[DFT-HSE06] CsAgAu2Se2 [No. 12], neutral silver monovacancy (V_Ag), 36-atom cell (remark: doubtful: the moment doesn't fit the electron count, so bands are partly filled on this k-mesh): calculated largest eigenvalue gap in the neighborhood of the Fermi level = 2.183 eV, calculated energy gap between occupied and unoccupied states = 0.000 eV, total spin moment m_s of the cell = 0.750 μ_B, highest spin magnetic moment among all atomic sites = 0.156 μ_B
[SCAN+rVV10] Rh2Si [Pnma], (010) surface, 7.8 Å film: calculated bandgap energy = 0.0 eV
[DFT-PBEsol] Rh2Pd3 [R-3m], (0001) surface, 11.1 Å film: specific surface energy = 2.8 J m⁻²
[DFT-r2SCAN] In5PAs4 [Imm2], (100) surface, 4.3 Å film: ionization potential (IP) = 5.4 eV
[DFT-PBEsol] Ge6S3Se2Te [No. 8], aluminum-on-germanium substitution (Al_Ge) (next to 4 S, 1 Se and 1 Te), 5.56% Al: lattice parameter a = 12.70 Å, b-axis length = 3.869 Å, length of lattice vector c = 11.22 Å, average bond length at the dopant site (6 nearest neighbors) = 2.579 Å, volumetric strain based on volume per atom = -1.196 %
[OFR2] MoP2 [No. 36], antimony-on-phosphorus substitution (Sb_P) (4-fold site), 1 in 24: density of states within about 0.4 eV of the Fermi energy = 0.189 states/eV per atom
[DFT-r2SCAN] Na4In3RhSe8 [No. 166]: heat of formation = -1.0 eV atom⁻¹
[DFT-r2SCAN] AcOCl [No. 129], neutral oxygen monovacancy (V_O), 24-atom cell: calculated largest eigenvalue gap in the neighborhood of the Fermi level = 3.590 eV, calculated energy gap between occupied and unoccupied states = 1.210 eV
[DFT-r2SCAN] LaPdGa [P-62m], In substituting for Pd (next to 3 Ga and 6 La), 16.7% In: lattice parameter a = 7.310 Å, length of lattice vector c = 4.345 Å, average bond length at the dopant site (9 nearest neighbors) = 3.124 Å, volumetric strain based on volume per atom = 2.949 %
[optB88-vdW] RhCu5Al6 (010) surface [No. 65], 12.6 Å film: density of states within about 0.2 eV of the Fermi energy = 0.248 states/eV per atom
[SCAN+rVV10] cuprite Cu2O, arsenic-on-copper substitution (As_Cu), 1 in 16 (remark: doubtful: the moment doesn't fit the electron count, so bands are partly filled on this k-mesh): total spin moment m_s of the cell = 1.852 μ_B, highest spin magnetic moment among all atomic sites = 0.388 μ_B
[DFT-r2SCAN] Zr2VCN2 [No. 156], neutral carbon monovacancy (v_C), 24-atom cell (remark: doubtful): mean radial displacement of the defect's first coordination shell (positive outward) = 0.112 Å, max. displacement of host atoms = 0.184 Å
[DFT-PBEsol] Ti2NbCo3 (001) surface [No. 74], 11.7 Å film: density of states within about 0.2 eV of the Fermi energy = 0.941 states/eV per atom
[DFT-r2SCAN] CaNbO3 [R3c], Fe substituting for Ca, 1 in 6: lattice parameter a = 5.579 Å, length of lattice vector c = 13.55 Å, volumetric strain based on volume per atom = -1.923 %
[DFT-PBEsol] ScCr2Te4 [C2/m]: magnetization M = 1.0 μB/atom
[PET-OMAD-S (machine-learned potential)] ScRh2Si2 [I4/mmm]: elastic tensor component C44 = 69.83 GPa, polycrystalline Poisson's ratio ν (Hill average) = 0.301, aggregate compressional wave velocity V_P = 6.312 km/s, polycrystalline transverse sound velocity = 3.369 km/s, θ_D from the mean sound velocity = 453.0 K
[DFT-PBEsol] Ba2PdGe, (11-20)-cut slab, about 9 Å thick (on the ordered crystal's own axes), with Pt for the outermost Pd: density of states within about 0.2 eV of the Fermi energy = 0.960 states/eV per atom
[DFT (LDA)] CrPS3Te [No. 12], 2D sheet, 2 layers: calculated bandgap energy = 0.2 eV
[SevenNet-0 (machine-learned potential)] Hf3PtAl3Ge2 [P-62m]: heat of formation = -0.7 eV atom⁻¹
[DFT-PBEsol] MgV2O4 [No. 156]: heat of formation = -2.4 eV atom⁻¹
[rVV10] Ta2WMoO11 [No. 160], 2D sheet, 2 layers (remark: doubtful): hole effective mass (harmonic mean over directions) = 1.736 m₀
[HSEsol] ZnAl2O4 spinel [Fd-3m]: calculated largest eigenvalue gap in the neighborhood of the Fermi level = 5.885 eV, calculated energy gap between occupied and unoccupied states = 5.885 eV
[DFT-r2SCAN] Sc3TiN4 [Cmmm], neutral Ti vacancy, 32-atom cell: mean radial displacement of the defect's first coordination shell (positive outward) = 0.191 Å, max. displacement of host atoms = 0.207 Å
[DFT-PBEsol] ScCo2Zn [No. 63]: V/N = 13 Å³ per atom